Calculated properties

Pt_W in free-standing monolayer 2H-WSe2 by HSE06 (remark: such values missed their lab check) => transition level above valence band (+1/0) 0.33 eV, transition level below conduction band (+1/0) 1.75 eV, transition level relative to the vacuum level (+1/0) -5.14 eV, transition level above valence band (0/-1) 1.37 eV, transition level below conduction band (0/-1) 0.71 eV, transition level relative to the vacuum level (0/-1) -4.11 eV
4H-SiC (P63mc), Mo on C's site, on the 2b site with 4 Si neighbours at a mean 1.88 Å by G0W0 from r2SCAN + r2SCAN relaxation energies (remark: less sure for a partly filled d or f shell; an unsure finite-size correction; the host's gap may be too narrow; not converged with the cell's size; not checked against measurements) => transition level above valence band (+3/+2) 0.54 eV